r2SCAN gives BeCoNaH6 (P3m1, #156) a high-frequency dielectric constant ε∞ of 3.09, a frequency of the lowest Γ-point optical mode of 119 cm-1 and a highest zone-centre vibrational frequency including the LO shift of 1951 cm-1.
r2SCAN predicts that chalcopyrite GaCuS2 (I-42d, #122) has a high-frequency dielectric constant ε∞ of 7.41. Experiment gives it an electronic permittivity of 6.15 (298 K).
r2SCAN predicts that AlNbO4 (P2/c) has a high-frequency dielectric constant ε∞ of 4.64, a frequency of the lowest Γ-point optical mode of 156 cm-1, a highest zone-centre vibrational frequency including the LO shift of 875 cm-1 and an average frequency of the IR-active modes of 282 cm-1.
r2SCAN predicts that V2ZrO7 (R-3, #148) has a high-frequency dielectric constant ε∞ of 3.58, a minimum optical vibrational frequency of 74 cm-1, a highest zone-centre vibrational frequency including the LO shift of 1019 cm-1, a greatest of the three principal refractive indices of 1.91 and a maximum principal value of the zirconium Born effective charge tensor of 8.03 e.